nitrogen atom adsorbed on the clean (110) facet of In0.5Ga0.5As, coverage 0.69 per nm²
functional: rev-vdW-DF2//r2SCAN+rVV10
remark: the same calculation in r2SCAN+rVV10 missed its lab check; the alloy is an ordered stand-in; a bond of the surface opens
binding energy to the surface (negative if bound): -3.44 eV
binding energy relative to ½ N2 (negative = more stable than ½ N2): 1.72 eV

SiCl2 adsorbed on bare monoclinic HfO2(-111), coverage 0.76 per nm², intact
functional: r2SCAN+rVV10
remark: not checked against measurements; a bond of the surface opens
binding energy to the surface (negative if bound): -1.36 eV

SiHMe3 adsorbed on bare Si0.5Ge0.5(100), with buckled dimers (p(2×2)), coverage 0.82 per nm², intact
functional: RPBE-D3//r2SCAN+rVV10
remark: the same calculation in r2SCAN+rVV10 missed its lab check; one random arrangement of the alloy
binding energy to the surface (negative if bound): -0.66 eV

AlMe2Cl on the clean, unpassivated AlN(10-10) surface, coverage 1.08 per nm², intact
functional: rev-vdW-DF2//r2SCAN+rVV10
remark: not checked against measurements; counts from the monomer, though the vapour can be largely dimers; at best metastable, as a reacted form is lower in r2SCAN+rVV10
binding energy to the surface (negative if bound): -3.13 eV

HCl on the clean (11-20) surface of 4H-polytype SiC, coverage 0.93 per nm², intact
functional: rev-vdW-DF2//r2SCAN+rVV10
remark: the same calculation in r2SCAN+rVV10 missed its lab check; at best metastable, as a reacted form is lower in r2SCAN+rVV10
binding energy to the surface (negative if bound): -0.45 eV

MoCl5 adsorbed on bare Co(0001), coverage 1.19 per nm², intact
functional: vdW-DF2
remark: the same calculation in r2SCAN+rVV10 missed its lab check; at best metastable, as a reacted form is lower in r2SCAN+rVV10
binding energy to the surface (negative if bound): -2.62 eV

EtSH adsorbed on bare NiSi(010), in the setting Pnma, whose b is the shortest axis, coverage 0.89 per nm², intact
functional: r2SCAN+rVV10
remark: not checked against measurements; the thin slab distorts; the surface is metastable, as it has a lower form; at best metastable, as a reacted form is lower in r2SCAN+rVV10
binding energy to the surface (negative if bound): -1.20 eV

Ru(0001) with adsorbed CHF3 and no other surface species or termination layer, coverage 0.99 per nm², intact
functional: rev-vdW-DF2
remark: the same calculation in r2SCAN+rVV10 missed its lab check
binding energy to the surface (negative if bound): -0.17 eV

trimethylsilyl chloride on clean Al(111), coverage 0.91 per nm², intact
functional: rev-vdW-DF2
remark: the same calculation in r2SCAN+rVV10 missed its lab check
binding energy to the surface (negative if bound): -0.40 eV

HCl adsorbed on α-quartz SiO2(0001) with 9.7 F per nm², coverage 0.70 per nm², intact
functional: RPA+rSE@PBEsol//r2SCAN+rVV10
remark: not checked against measurements
binding energy to the surface (negative if bound): -0.18 eV

adsorbed CH3CHCH2 on CoSi(100) (mixed Co/Si termination, 15.4 Si/nm² preadsorbed), 1.17 nm² cell
functional: r2SCAN+rVV10//rev-vdW-DF2
remark: the same calculation in rev-vdW-DF2 missed its lab check on clean surfaces; the surface itself rearranges; the slab's lower magnetic state isn't used
ΔE_ads (negative for stable adsorption): -1.89 eV
E_ads − E_ads(clean surface), positive if weaker: -0.42 eV

NH3 adsorbed at the Al-terminated γ-TiAl(110) surface
functional: r2SCAN+rVV10//rev-vdW-DF2
remark: the same calculation in rev-vdW-DF2 missed its lab check; the slab's lower magnetic state isn't used
ΔE_ads (negative for stable adsorption): -0.99 eV

NMe3 adsorbed on hydroxylated monoclinic ZrO2(-111), with 4.5 bridging OH per nm², coverage 0.75 per nm², intact
functional: rev-vdW-DF2//r2SCAN+rVV10
remark: not checked against measurements
binding energy to the surface (negative if bound): -0.96 eV

H2 adsorbed on the Rh(111) surface precovered with 7.9 × 10^14 H atoms/cm², 1.01 nm² cell
functional: optB88-vdW//rev-vdW-DF2
remark: the same calculation in rev-vdW-DF2 missed its lab check on clean surfaces
ΔE_ads (negative for stable adsorption): -0.31 eV

EtOH adsorbed on Si(100)-(2×1), with one Cl on each dimer atom, coverage 0.85 per nm², intact
functional: CCSD(T)-corrected RPA+rSE//r2SCAN+rVV10
remark: not checked against measurements
binding energy to the surface (negative if bound): -0.24 eV

TeEt2 adsorbed on hydroxylated α-Al2O3(0001), with 15.3 bridging OH per nm², coverage 0.73 per nm², intact
functional: r2SCAN+rVV10
remark: not checked against measurements
binding energy to the surface (negative if bound): -0.69 eV